{"compound": "single W adatom at a densely packed step edge of Nb(110)", "method": "RPBE", "remark": "the adatom is metastable, as it's lower once it enters or rearranges the surface; the slab's magnetism may be an artefact", "step-foot site energy referenced to the terrace [eV]": -1.134}